monoclinic NaCrP<sub>2</sub>S<sub>6</sub> (space group C2/c, #15) by r2SCAN+rVV10 -> magnetic moment 0.00 μB per atom
orthorhombic BaAgCuTe<sub>2</sub> (space group Pnma, #62) by r2SCAN+rVV10 -> magnetic moment 0.00 μB per atom
Ba2MgF6 (space group P63mc) by HSE06 -> calculated least direct gap 9.16 eV
tetragonal BaIr<sub>2</sub>Ge<sub>2</sub> (space group I4/mmm, #139) by r²SCAN -> formation energy -0.70 eV per atom
monoclinic TaOCl<sub>2</sub> (space group C2/m, #12) by PBE -> volume 24.1 Å³ per atom
orthorhombic HfP<sub>2</sub>S<sub>6</sub> (space group Fdd2, #43) by r2SCAN+rVV10 -> formation energy -0.78 eV per atom
tetragonal CuCrO<sub>4</sub> (space group I-4, #82) by r²SCAN (remark: the magnetic order is undecided) -> largest atomic moment 0.63 μB, magnetisation 0.14 T, lead of parallel spins over the best other order 0.0 meV per magnetic atom
tetragonal Ba<sub>2</sub>IrH<sub>5</sub> (space group P4/nmm, #129) by HSE06 -> calculated least direct gap 0.79 eV
monoclinic Sc<sub>2</sub>ZrAs<sub>2</sub>Se<sub>2</sub> (space group P2<sub>1</sub>/m, #11) by r2SCAN+rVV10 -> density 5.04 g/cm³, energy above competing phases 64 meV/atom, cohesive energy 5.29 eV/atom, states at Fermi level 0.10 per eV per atom
hexagonal Zr<sub>3</sub>V<sub>3</sub>Si<sub>2</sub>B (space group P-62m, #189) by r²SCAN -> volume 15.7 Å³ per atom
tetragonal BaNd<sub>2</sub>ZnS<sub>5</sub> (space group I4/mcm, #140) by r²SCAN (remark: 4f moments left out) -> magnetic moment 0.00 μB per atom
PClF2 (space group P21/c) by r2SCAN+D4 -> volume 20.0 Å³ per atom